First-principles data

At the DD-PBE0 on HSE06 geometries level, Be on Si's site next to Ga on Si's site in 4H-SiC (space group P63mc) (4H polytype, charge 0, spin 1/2, on the hexagonal site of Si and the hexagonal site of Si, about C1 symmetry, nucleus: Si with 4 C at 1.86 to 1.90 Å, 1.86 Å from the atom with the most spin) (remark: not fully relaxed; probably depends on the cell's size) shows a Voronoi spin population of the atom of 0.000 electrons.
At the r2SCAN meta-GGA level, substitutional nitrogen on the oxygen site next to substitutional nitrogen on the oxygen site in baddeleyite-type hafnia (4-fold Hf-coordinated O site (mean distance 2.20 Å) and 4-fold Hf-coordinated O site (mean distance 2.20 Å), total magnetic moment 0 μB for q = 0 and 1 μB for q = -1, metastable configuration for q = 0) (remark: one charge is never the lowest (negative U); a lower electronic state was found; the carrier changes its orbital on the way; the host also self-traps holes; such barriers missed their lab check, and real ones can be far lower) shows a classical hole capture barrier at charge -1 from the configuration coordinate diagram of 0.00 eV and a Marcus barrier for hole capture in charge state -1 of 0.04 eV.
At the HSE06-D3(BJ)//r2SCAN+rVV10 level, the etch step (*Si)2(*SiF)SiF + F2(g) → (*Si)2SiF2 + *SiF2 (F2 breaking the Si-Si dimer bond; doped with As; As in place of a subsurface Si, two bonds from the site) on Si(100)-(2×1), with one F on each dimer atom (1.18 nm² cell) (remark: not checked against measurements; a state is metallic, and so sensitive to the k-mesh; for very heavy doping, and the dopant's effect is uncertain by about 0.1 eV; its electronic state is in doubt) shows an E_rxn (product minus isolated reactants) of -8.09 eV.
According to r2SCAN meta-GGA, Al at the Σ3 (112)[1-10] symmetric tilt grain boundary in bcc W (substituting for W 1.4 Å from the boundary plane, one solute atom per 0.74 nm²) (remark: this method missed its lab check) has an energy of the segregated solute minus that of the solute on a substitutional site in bulk W of -0.19 eV.
According to ωB97X-D3(BJ), gaseous LaEt2(NH2)⁺ (doublet, cation of: amidodiethyllanthanum) has a q_Hirshfeld(La) of 0.98 e, a least positive Hirshfeld charge on one ethyl ligand of -0.09 e, a most positive Hirshfeld charge on one ethyl ligand of 0.32 e, a total Hirshfeld charge of the coordinated NH2 group of -0.21 e, a La Hirshfeld spin population of 0.11 and a lowest Hirshfeld spin population on one ethyl ligand of 0.01.
According to PBEsol on HSE06 geometries, substitutional silicon on the aluminum site in theta-aluminum oxide (space group C2/m) (0 charge state, spin-1/2, at the Al site with 4 O neighbors at an average distance of 1.77 Å, near-C1 symmetry) (remark: this charge is never the stable one) has a spin population summed over all Al atoms of 0.24 electrons, a spin population summed over all O atoms of 0.43 electrons and a spin population summed over all Si atoms of 0.33 electrons.
According to PBEsol on r2SCAN geometries, Ca in solid solution in ruthenium aluminide (RuAl) (space group Pm-3m) (chemical potentials bounded by the elemental phases or spontaneous vacancy formation, competing compounds not considered) (remark: the same calculation in r2SCAN missed its lab check; this route is in doubt) has an activation energy for Ru-vacancy-mediated diffusion at equilibrium under Ru-rich conditions, referenced to the most stable site of 3.84 eV, an equilibrium activation energy for diffusion by the Al vacancy mechanism, relative to its most stable site (Ru-rich limit) of 5.57 eV, an equilibrium activation energy for diffusion by the Ru vacancy mechanism, relative to its most stable site (Al-rich limit) of 2.48 eV and an activation energy for Al-vacancy-mediated diffusion at equilibrium under Al-rich conditions, referenced to the most stable site of 9.23 eV.
At the LAK on r2SCAN geometries level, a Ga atom (bonded to 4 O; 3.96 Å from the defect) at an O vacancy holding one H (charge +1; as H on metal; the missing O was bonded to 3 Ga; nearest metals Ga at 1.8 Å, Ga at 2.3 Å, Ga at 3.1 Å, Zn at 3.1 Å and Ga at 3.5 Å) in amorphous gallium zinc oxide with an atomic Ga:Zn ratio of 5:1 (remark: such values missed their lab check; a learned potential made the glass; the sign means little, as η is near 1) shows a quadrupole interaction constant C_Q of the ⁷¹Ga nucleus of 19.4 MHz.